elementary step AlH2Cl* → AlH2* + Cl* on the Al/Cu-terminated η2-CuAl(001) surface, with cell axes ordered b < c < a
functional: r²SCAN+rVV10//rev-vdW-DF2
remark: this method puts whole depositions too far uphill
reaction energy for separately adsorbed reactants and products: 0.09 eV

surface reaction O3_ads → O2_ads + O_ads on Ir(211) with 1.8 × 10¹⁴ cm⁻² of preadsorbed CH2CHCH2, slab area 1.09 × 10⁻¹⁴ cm² per cell
functional: optB88-vdW//rev-vdW-DF2
remark: not checked against measurements; a stray imaginary mode, so a lower structure may lie near; an adsorbed state may be short-lived; it may split as it lands
reaction energy for separately adsorbed reactants and products: -2.87 eV